Simulation summary

Zn at the Σ3 (111)[1-10] STGB in bcc Mo, 1.45 solute atoms per nm² by RPBE (remark: the same calculation in r2SCAN missed its lab check) => impurity segregation energy at its preferred segregation site, relative to its preferred site in bulk molybdenum (negative if bound) -0.46 eV